crystal; space group; system; theory; electron affinity [eV]
ScSbTe3(010) slab; Pnma, #62; d_slab = 6.3 Å; HSE06; 4.60
Cs2PdS2(010) slab; Immm, #71; d_slab = 14.7 Å; HSE06; 2.49
Cs2Y2S3Te(11-20) slab; P3m1, #156; d_slab = 8.3 Å; r2SCAN; 1.73
MgPb3S2Se2(10-10) slab; R-3m, #166; d_slab = 5.9 Å; r2SCAN; 3.87